compound	space group	system	functional	electron affinity χ [eV]
Al2MoO6	P42/mnm	(100)-oriented surface, thickness t = 6.7 Å	HSE12s	6.44
SrHF	P4/nmm	(101)-oriented surface, thickness t = 13.3 Å	DFT-r2SCAN	1.42